Computed values

When perovskite BaTiO3 with 1 La for Ba and 1 Na for Ba in 8 formula units (lowest arrangement found, stress-free, space group Cm) is calculated with r²SCAN+rVV10 (remark: not checked against measurements), the mean bond distance around Ba is 2.814 Å, the minimum Ba bond distance d$_{min}$ is 2.740 Å, the Ba effective coordination number is 11.9, the largest Ba displacement magnitude u$_{max}$ from ideal positions is 0.09 Å, the mean bond distance around Na is 2.776 Å and the minimum Na bond distance d$_{min}$ is 2.621 Å.